First-principles data

DFT-r2SCAN gives barium iridium trioxide (space group #194) an imaginary part of the dielectric constant due to interband transitions at 3 eV of 0.53 and an imaginary part of the dielectric constant due to interband transitions at 5 eV of 1.3.
DFT-r2SCAN predicts that Zn₃AuY₄ (space group #123) has an imaginary part of the dielectric constant due to interband transitions at 0.5 eV of 44, an imaginary part of the dielectric constant due to interband transitions at 0.75 eV of 34, an imaginary part of the dielectric constant due to interband transitions at 1 eV of 22, an imaginary part of the dielectric constant due to interband transitions at 1.25 eV of 20, an imaginary part of the dielectric constant due to interband transitions at 1.5 eV of 18 and an imaginary part of the dielectric constant due to interband transitions at 2 eV of 14.
DFT-r2SCAN predicts that In₃Pd₂RuMg₃ (space group #189) has an imaginary part of the dielectric constant due to interband transitions at 0.5 eV of 128, an imaginary part of the dielectric constant due to interband transitions at 0.75 eV of 68, an imaginary part of the dielectric constant due to interband transitions at 1 eV of 39, an imaginary part of the dielectric constant due to interband transitions at 1.25 eV of 24, an imaginary part of the dielectric constant due to interband transitions at 1.5 eV of 21 and an imaginary part of the dielectric constant due to interband transitions at 2 eV of 15.
r2SCAN+rVV10 predicts that ordered SnTe₀.₅S₀.₅ (space group #166) has an imaginary part of the dielectric constant due to interband transitions at 0.5 eV of 11, an imaginary part of the dielectric constant due to interband transitions at 0.75 eV of 14, an imaginary part of the dielectric constant due to interband transitions at 1 eV of 25, an imaginary part of the dielectric constant due to interband transitions at 1.25 eV of 29, an imaginary part of the dielectric constant due to interband transitions at 1.5 eV of 37 and an imaginary part of the dielectric constant due to interband transitions at 2 eV of 54.
DFT-r2SCAN predicts that In4Ga5Sn2 (space group P2/m) has an imaginary part of the dielectric constant due to interband transitions at 3 eV of 7.9 and an imaginary part of the dielectric constant due to interband transitions at 5 eV of 2.1.
DFT-r2SCAN predicts that Al₃Au₈La₃ (space group #12) has an imaginary part of the dielectric constant due to interband transitions at 0.5 eV of 86, an imaginary part of the dielectric constant due to interband transitions at 0.75 eV of 57, an imaginary part of the dielectric constant due to interband transitions at 1 eV of 43, an imaginary part of the dielectric constant due to interband transitions at 1.25 eV of 31, an imaginary part of the dielectric constant due to interband transitions at 1.5 eV of 21 and an imaginary part of the dielectric constant due to interband transitions at 2 eV of 15.
DFT-r2SCAN gives AlZn₁₇Y (space group #160) an imaginary part of the dielectric constant due to interband transitions at 0.5 eV of 141, an imaginary part of the dielectric constant due to interband transitions at 0.75 eV of 105, an imaginary part of the dielectric constant due to interband transitions at 1 eV of 73, an imaginary part of the dielectric constant due to interband transitions at 1.25 eV of 44, an imaginary part of the dielectric constant due to interband transitions at 1.5 eV of 46 and an imaginary part of the dielectric constant due to interband transitions at 2 eV of 37.
DFT-r2SCAN predicts that GaZn₂Sc₆ (space group #71) has an imaginary part of the dielectric constant due to interband transitions at 3 eV of 8.3 and an imaginary part of the dielectric constant due to interband transitions at 5 eV of 6.6.
DFT-r2SCAN predicts that Ga₄Pd (space group #114) has an imaginary part of the dielectric constant due to interband transitions at 3 eV of 16 and an imaginary part of the dielectric constant due to interband transitions at 5 eV of 6.0.
DFT-r2SCAN predicts that Ti4TaNi5Sn5 (space group R3m) has an imaginary part of the dielectric constant due to interband transitions at 0.5 eV of 2.2, an imaginary part of the dielectric constant due to interband transitions at 0.75 eV of 2.0, an imaginary part of the dielectric constant due to interband transitions at 1 eV of 0.95, an imaginary part of the dielectric constant due to interband transitions at 1.25 eV of 3.3, an imaginary part of the dielectric constant due to interband transitions at 1.5 eV of 15 and an imaginary part of the dielectric constant due to interband transitions at 2 eV of 27.
DFT-r2SCAN predicts that ZrAu₂Ge (space group #123) has an imaginary part of the dielectric constant due to interband transitions at 3 eV of 14 and an imaginary part of the dielectric constant due to interband transitions at 5 eV of 8.9.
DFT-r2SCAN predicts that Sr2Ag4In3 (space group Cmce) has an imaginary part of the dielectric constant due to interband transitions at 3 eV of 5.1 and an imaginary part of the dielectric constant due to interband transitions at 5 eV of 3.9.
DFT-r2SCAN predicts that MoWB (space group #69) has an imaginary part of the dielectric constant due to interband transitions at 0.5 eV of 63, an imaginary part of the dielectric constant due to interband transitions at 0.75 eV of 33, an imaginary part of the dielectric constant due to interband transitions at 1 eV of 22, an imaginary part of the dielectric constant due to interband transitions at 1.25 eV of 24, an imaginary part of the dielectric constant due to interband transitions at 1.5 eV of 25 and an imaginary part of the dielectric constant due to interband transitions at 2 eV of 23.
r2SCAN+rVV10 gives BiSnNi (space group #166) an imaginary part of the dielectric constant due to interband transitions at 0.5 eV of 40, an imaginary part of the dielectric constant due to interband transitions at 0.75 eV of 42, an imaginary part of the dielectric constant due to interband transitions at 1 eV of 45, an imaginary part of the dielectric constant due to interband transitions at 1.25 eV of 35, an imaginary part of the dielectric constant due to interband transitions at 1.5 eV of 24 and an imaginary part of the dielectric constant due to interband transitions at 2 eV of 20.
DFT-r2SCAN gives Al₄GaBa₂Si₃ (space group #115) an imaginary part of the dielectric constant due to interband transitions at 3 eV of 19 and an imaginary part of the dielectric constant due to interband transitions at 5 eV of 6.3.
DFT-r2SCAN predicts that ZnCuS₂ (space group #160) has an imaginary part of the dielectric constant due to interband transitions at 0.5 eV of 31, an imaginary part of the dielectric constant due to interband transitions at 0.75 eV of 13, an imaginary part of the dielectric constant due to interband transitions at 1 eV of 6.9, an imaginary part of the dielectric constant due to interband transitions at 1.25 eV of 4.9, an imaginary part of the dielectric constant due to interband transitions at 1.5 eV of 1.6 and an imaginary part of the dielectric constant due to interband transitions at 2 eV of 0.43.
DFT-r2SCAN gives MoTa₂B₆ (space group #191) an imaginary part of the dielectric constant due to interband transitions at 0.5 eV of 191, an imaginary part of the dielectric constant due to interband transitions at 0.75 eV of 117, an imaginary part of the dielectric constant due to interband transitions at 1 eV of 49, an imaginary part of the dielectric constant due to interband transitions at 1.25 eV of 29, an imaginary part of the dielectric constant due to interband transitions at 1.5 eV of 21 and an imaginary part of the dielectric constant due to interband transitions at 2 eV of 20.
DFT-r2SCAN gives Zn₆Pd₅Mg (space group #71) an imaginary part of the dielectric constant due to interband transitions at 3 eV of 8.0 and an imaginary part of the dielectric constant due to interband transitions at 5 eV of 6.5.
DFT-r2SCAN predicts that Pd₂Sc₃Si₃ (space group #63) has an imaginary part of the dielectric constant due to interband transitions at 3 eV of 11 and an imaginary part of the dielectric constant due to interband transitions at 5 eV of 9.3.
DFT-r2SCAN gives Y3ZnIn2 (space group P-3m1) an imaginary part of the dielectric constant due to interband transitions at 3 eV of 13 and an imaginary part of the dielectric constant due to interband transitions at 5 eV of 5.4.
r2SCAN+rVV10 predicts that BaSrAs6 (space group Cm) has an imaginary part of the dielectric constant due to interband transitions at 0.5 eV of 2.4, an imaginary part of the dielectric constant due to interband transitions at 0.75 eV of 2.1, an imaginary part of the dielectric constant due to interband transitions at 1 eV of 4.1, an imaginary part of the dielectric constant due to interband transitions at 1.25 eV of 5.7, an imaginary part of the dielectric constant due to interband transitions at 1.5 eV of 4.9 and an imaginary part of the dielectric constant due to interband transitions at 2 eV of 6.3.
DFT-r2SCAN predicts that VCr3 (space group Cmcm) has an imaginary part of the dielectric constant due to interband transitions at 0.5 eV of 37, an imaginary part of the dielectric constant due to interband transitions at 0.75 eV of 12, an imaginary part of the dielectric constant due to interband transitions at 1 eV of 8.8, an imaginary part of the dielectric constant due to interband transitions at 1.25 eV of 7.3, an imaginary part of the dielectric constant due to interband transitions at 1.5 eV of 11 and an imaginary part of the dielectric constant due to interband transitions at 2 eV of 34.
DFT-r2SCAN gives In₉Sr₃Ge₂ (space group #71) an imaginary part of the dielectric constant due to interband transitions at 3 eV of 13 and an imaginary part of the dielectric constant due to interband transitions at 5 eV of 3.6.
DFT-r2SCAN gives Sn₂Cu (space group #62) an imaginary part of the dielectric constant due to interband transitions at 0.5 eV of 152, an imaginary part of the dielectric constant due to interband transitions at 0.75 eV of 107, an imaginary part of the dielectric constant due to interband transitions at 1 eV of 83, an imaginary part of the dielectric constant due to interband transitions at 1.25 eV of 62, an imaginary part of the dielectric constant due to interband transitions at 1.5 eV of 45 and an imaginary part of the dielectric constant due to interband transitions at 2 eV of 26.
DFT-r2SCAN predicts that Mo₄WV (space group #65) has an imaginary part of the dielectric constant due to interband transitions at 0.5 eV of 26, an imaginary part of the dielectric constant due to interband transitions at 0.75 eV of 22, an imaginary part of the dielectric constant due to interband transitions at 1 eV of 31, an imaginary part of the dielectric constant due to interband transitions at 1.25 eV of 35, an imaginary part of the dielectric constant due to interband transitions at 1.5 eV of 34 and an imaginary part of the dielectric constant due to interband transitions at 2 eV of 26.
DFT-r2SCAN gives AlGaPt₄Sc₂ (space group #38) an imaginary part of the dielectric constant due to interband transitions at 0.5 eV of 33, an imaginary part of the dielectric constant due to interband transitions at 0.75 eV of 27, an imaginary part of the dielectric constant due to interband transitions at 1 eV of 15, an imaginary part of the dielectric constant due to interband transitions at 1.25 eV of 18, an imaginary part of the dielectric constant due to interband transitions at 1.5 eV of 25 and an imaginary part of the dielectric constant due to interband transitions at 2 eV of 17.
DFT-r2SCAN predicts that Ni₂MgSr₂ (space group #71) has an imaginary part of the dielectric constant due to interband transitions at 0.5 eV of 35, an imaginary part of the dielectric constant due to interband transitions at 0.75 eV of 35, an imaginary part of the dielectric constant due to interband transitions at 1 eV of 26, an imaginary part of the dielectric constant due to interband transitions at 1.25 eV of 20, an imaginary part of the dielectric constant due to interband transitions at 1.5 eV of 18 and an imaginary part of the dielectric constant due to interband transitions at 2 eV of 16.
DFT-r2SCAN gives Ga₂Pd₃Ba₂ (space group #12) an imaginary part of the dielectric constant due to interband transitions at 3 eV of 11 and an imaginary part of the dielectric constant due to interband transitions at 5 eV of 4.4.
DFT-r2SCAN predicts that PtRhFeMo (space group #119) has an imaginary part of the dielectric constant due to interband transitions at 3 eV of 30 and an imaginary part of the dielectric constant due to interband transitions at 5 eV of 8.7.
DFT-r2SCAN predicts that Rh₂Mg (space group #194) has an imaginary part of the dielectric constant due to interband transitions at 3 eV of 18 and an imaginary part of the dielectric constant due to interband transitions at 5 eV of 5.5.
DFT-r2SCAN predicts that CrTaHf (space group #74) has an imaginary part of the dielectric constant due to interband transitions at 0.5 eV of 67, an imaginary part of the dielectric constant due to interband transitions at 0.75 eV of 39, an imaginary part of the dielectric constant due to interband transitions at 1 eV of 31, an imaginary part of the dielectric constant due to interband transitions at 1.25 eV of 34, an imaginary part of the dielectric constant due to interband transitions at 1.5 eV of 38 and an imaginary part of the dielectric constant due to interband transitions at 2 eV of 31.
DFT-r2SCAN gives Au₆Pd₇Ca₄ (space group #229) an imaginary part of the dielectric constant due to interband transitions at 0.5 eV of 79, an imaginary part of the dielectric constant due to interband transitions at 0.75 eV of 34, an imaginary part of the dielectric constant due to interband transitions at 1 eV of 22, an imaginary part of the dielectric constant due to interband transitions at 1.25 eV of 16, an imaginary part of the dielectric constant due to interband transitions at 1.5 eV of 15 and an imaginary part of the dielectric constant due to interband transitions at 2 eV of 12.